compound  symmetry  system  method  surface energy γ [J m-2]
(210) spinel HgAl₂S₄ surface  -  -  r2SCAN  0.6
(210) CaAu₃Sn₂ surface  Pnma  -  r2SCAN  0.6
(310) Sc₃MgC surface  Pm-3m  -  r2SCAN  1.5
(010) Nb₃Be₃Ga₂ surface  Cmcm  -  r2SCAN  2.5
LiB  P63/mmc  (21-30) surface  r2SCAN  0.8
(111) ScRh₄Si₂ surface  Pnma  -  r2SCAN  2.2
(001) Zn₂Sn₂As₃N surface  C2  -  r2SCAN  0.6
(001) TiVN surface  P4/nmm  -  r2SCAN  1.8